Calculated properties

Crystal, Symmetry, Theory, Mean nearest-neighbour (NN) separation for yttrium [Å], Mean nearest-neighbour (NN) separation for lutetium [Å]
Y₃LuO₃S₃, "Pm, monoclinic", PBEsol, 2.256, 2.200